compound & space group & case & method & remark & result \\
\hline
α-alumina & R-3c & In-on-Al substitution, net spin 1 μB at charge +1 and 0 μB at charge 0 & HISS & such values missed their lab check & effective phonon energy at charge +1, +1/0 configuration coordinate 52 meV; lattice relaxation energy in charge state 0, starting from the relaxed structure of charge state +1 1.61 eV; Huang–Rhys factor in charge state 0, starting from the geometry of charge state +1 24; effective phonon energy at charge 0, +1/0 configuration coordinate 59 meV; FWHM at 0 K of the luminescence from electron capture by a centre of charge +1 0.80 eV \\
α-quartz germanium dioxide & P3₁21 & B-on-Ge substitution, net spin 2 μB at charge +1 and 1 μB at charge 0, in a metastable form at charge +1 & HSE06 & the same atoms are lower as another defect; such values missed their lab check & effective phonon energy at charge +1, +1/0 configuration coordinate 29 meV; lattice relaxation energy in charge state 0, starting from the relaxed structure of charge state +1 1.42 eV; Huang–Rhys factor in charge state 0, starting from the geometry of charge state +1 32; effective phonon energy at charge 0, +1/0 configuration coordinate 39 meV; FWHM at 0 K of the luminescence from electron capture by a centre of charge +1 0.62 eV \\
GaAs (gallium arsenide) & - & F-on-As substitution, net spin 1 μB at charge +1 and 0 μB at charge 0 & r²SCAN & one charge is never the lowest (negative U); it has rearranged away from the named sites; one vibration describes it poorly; such values missed their lab check & effective phonon energy at charge +1, +1/0 configuration coordinate 9 meV; Huang–Rhys factor in charge state 0, starting from the geometry of charge state +1 53; effective phonon energy at charge 0, +1/0 configuration coordinate 14 meV \\
diamond cubic Si & Fd-3m & Al on Si's site next to interstitial O, net spin 1 μB at charge 0 and 0 μB at charge -1 & HISS & one charge is never the lowest (negative U); such values missed their lab check & effective phonon energy at charge 0, 0/-1 configuration coordinate 25 meV; lattice relaxation energy in charge state -1, starting from the relaxed structure of charge state 0 0.36 eV; Huang–Rhys factor in charge state -1, starting from the geometry of charge state 0 11; effective phonon energy at charge -1, 0/-1 configuration coordinate 32 meV; FWHM at 0 K of the luminescence from electron capture by a centre of charge 0 0.24 eV \\
β-Si3N4 & P63/m & Al on Si's site next to C on Si's site, net spin 2 μB at charge +1 and 1 μB at charge 0 & r²SCAN & the same atoms are lower as another defect; one charge would lose its carrier to a band; such values missed their lab check & effective phonon energy at charge +1, +1/0 configuration coordinate 41 meV; lattice relaxation energy in charge state 0, starting from the relaxed structure of charge state +1 0.73 eV; Huang–Rhys factor in charge state 0, starting from the geometry of charge state +1 12; effective phonon energy at charge 0, +1/0 configuration coordinate 50 meV; FWHM at 0 K of the luminescence from electron capture by a centre of charge +1 0.58 eV \\